Crystal  Space group  Case  Method  Softest optical mode frequency at q = 0 (negative if unstable) [cm⁻¹]
GaB6P7  R3m, No. 160  -  GGA-PBEsol  70.99
HfTa2  Fd-3m, No. 227  -  PET-MAD-S 1.6 (machine-learned potential)  95.83
InLi3Se2  Cmme, No. 67  -  revPBE+D3(BJ)  -116.3
rutile GeO2  -  +2.4% biaxial strain in the (001) plane  MACE-MPA-0 (machine-learned potential)  161.8